{"formula": "NaZnP", "sg": "P4/nmm, no. 129", "xc": "HSEsol", "net spin moment [μB per atom]": 0.00}
{"formula": "TmAgSn2Te4", "sg": "Cmmm, no. 65", "xc": "HSEsol", "remark": "4f moments left out", "net spin moment [μB per atom]": 0.00}
{"formula": "orthorhombic perovskite CaVO3", "xc": "DFT-r2SCAN", "remark": "the magnetic order is undecided", "net spin moment [μB per atom]": 0.20}
{"formula": "Rb2LiCoF6", "sg": "P-3m1, no. 164", "xc": "r2SCAN+U", "net spin moment [μB per atom]": 0.00}
{"formula": "Rb2CuMnCl6", "sg": "I4/mmm, no. 139", "xc": "r2SCAN+rVV10", "net spin moment [μB per atom]": 0.40}
{"formula": "LiBO2", "sg": "Pna21", "xc": "r2SCAN+rVV10", "net spin moment [μB per atom]": 0.00}
{"formula": "CsCrS2", "sg": "Immm", "xc": "r2SCAN+rVV10", "net spin moment [μB per atom]": 0.00}
{"formula": "KAgF4", "sg": "I4/mcm, no. 140", "xc": "DFT-HSE06", "net spin moment [μB per atom]": 0.00}
{"formula": "BiTeI", "sg": "Pnma", "xc": "r2SCAN+D3", "net spin moment [μB per atom]": 0.00}
{"formula": "LiAlSeCl2", "sg": "Cc", "xc": "r2SCAN+rVV10", "net spin moment [μB per atom]": 0.00}
{"formula": "K2ReN3", "sg": "Cmc21, no. 36", "xc": "DFT-PBE", "net spin moment [μB per atom]": 0.00}
{"formula": "Cs2Pt2B", "sg": "I4/mmm", "xc": "DFT-r2SCAN", "net spin moment [μB per atom]": 0.00}
{"formula": "SnS", "sg": "P-6m2, no. 187", "xc": "DFT-PBE", "net spin moment [μB per atom]": 0.00}
{"formula": "Cs2SnO2F2", "sg": "I4/mmm, no. 139", "xc": "DFT-r2SCAN", "net spin moment [μB per atom]": 0.00}
{"formula": "AgMnF3", "sg": "C2/m, no. 12", "xc": "r2SCAN+U", "remark": "the magnetic order is undecided", "net spin moment [μB per atom]": 1.00}
{"formula": "ordered HgI0.5Br1.5", "sg": "P21, no. 4", "xc": "r2SCAN+rVV10", "net spin moment [μB per atom]": 0.00}
{"formula": "perovskite NdNiO3", "sg": "Pnma, no. 62", "xc": "DFT-PBE", "remark": "4f moments left out", "net spin moment [μB per atom]": 0.16}
{"formula": "CsBa2IO6", "sg": "P4/nmm, no. 129", "xc": "DFT-PBE", "net spin moment [μB per atom]": 0.00}
{"formula": "Cs4CoO2I2", "sg": "Immm, no. 71", "xc": "r2SCAN+rVV10", "net spin moment [μB per atom]": 0.00}
{"formula": "Sr4Ni11O25", "sg": "P-1, no. 2", "xc": "r2SCAN+rVV10", "remark": "the magnetic order is undecided", "net spin moment [μB per atom]": 0.00}
{"formula": "ThO(TeO3)", "sg": "P21/m, no. 11", "xc": "r2SCANh", "net spin moment [μB per atom]": 0.00}
{"formula": "LuHBr", "sg": "R-3m", "xc": "DFT-PBE", "net spin moment [μB per atom]": 0.00}
{"formula": "Sc3SnO", "sg": "Pm-3m, no. 221", "xc": "DFT-PBE", "net spin moment [μB per atom]": 0.00}
{"formula": "PtAl3", "sg": "Pnma, no. 62", "xc": "DFT-r2SCAN", "net spin moment [μB per atom]": 0.00}
{"formula": "Y2AsI2", "sg": "P-3m1, no. 164", "xc": "r2SCAN+rVV10", "net spin moment [μB per atom]": 0.00}
{"formula": "Mg2NbN3", "sg": "Cmc21, no. 36", "xc": "DFT-HSE06", "net spin moment [μB per atom]": 0.00}
{"formula": "MnPdTe2", "sg": "P-3m1, no. 164", "xc": "DFT-r2SCAN", "net spin moment [μB per atom]": 0.92}
{"formula": "Zr3Ni", "sg": "Pm-3n, no. 223", "xc": "DFT-r2SCAN", "net spin moment [μB per atom]": 0.00}
{"formula": "LuAl", "sg": "Pm-3m", "xc": "DFT-r2SCAN", "net spin moment [μB per atom]": 0.00}
{"formula": "LiCa2Pt2", "sg": "Immm, no. 71", "xc": "DFT-r2SCAN", "net spin moment [μB per atom]": 0.00}
{"formula": "Ti2Co3Si", "sg": "R-3m, no. 166", "xc": "DFT-r2SCAN", "net spin moment [μB per atom]": 0.00}
{"formula": "LaRhTe", "sg": "P63/mmc, no. 194", "xc": "DFT-r2SCAN", "net spin moment [μB per atom]": 0.00}